Calculated properties

[PET-OMat-S (machine-learned potential)] orthorhombic Hg2MgSe2Te (Imm2): incompressibility = 38 GPa
[GGA-PBEsol] cubic BiAuBa2 (Fm-3m): incompressibility = 35 GPa
[GGA-PBEsol] trigonal Ga2Al3ScN6 (P3m1): incompressibility = 184 GPa
[PET-OMat-S (machine-learned potential)] V3Fe5 (R32): incompressibility = 168 GPa
[r²SCAN] MoPd3 (I4/mmm): incompressibility = 231 GPa
[PET-OMat-S (machine-learned potential)] tetragonal Ga2BP3 (I-4m2): incompressibility = 99 GPa
[GGA-PBEsol] trigonal Ag3RbSe2 (P-3m1): incompressibility = 13 GPa
[PET-OMAD-S (machine-learned potential)] orthorhombic InSc5N6 (Pmmm): incompressibility = 196 GPa
[GGA-PBEsol] CdIn2SnAs4 (I-42m): incompressibility = 55 GPa
[PBEsol+D3(BJ)] Cs2AlBr5 (P4/mmm): incompressibility = 18 GPa
[GGA-PBEsol] hexagonal NbLiTe2 (P63/mmc): incompressibility = 55 GPa
[HSE] tetragonal ZrSc2CuO (P4/mmm): incompressibility = 122 GPa
[GGA-PBEsol] orthorhombic Al3In2As2Sb3 (Imm2): incompressibility = 55 GPa
[MACE-MPA-0 (machine-learned potential)] cubic PtNiMnSc (F-43m): incompressibility = 139 GPa
[SevenNet-l3i5+D3(BJ) (machine-learned potential)] orthorhombic Li2Rb3I5 (Immm): incompressibility = 16 GPa
[HSE] tetragonal TaBa2O4 (I4/mmm): incompressibility = 116 GPa